- GeSe₂ with an amorphous structure, one HCl molecule, in the limiting constriction of one cell, whose centre lies 2.19 Å from the nearest atom of the undistorted network, shortest contact 2.04 Å for H···Se: transition-state theory on r2SCAN+rVV10 (remark: not checked against measurements; a learned potential made the glass; may hold only below about 10^4 Pa; uncertain by an order of magnitude or more; a real film may be far more permeable) base-10 logarithm of the gas permeability of that cell in mol/(m·s·Pa) at 25 °C in the dilute limit -21.1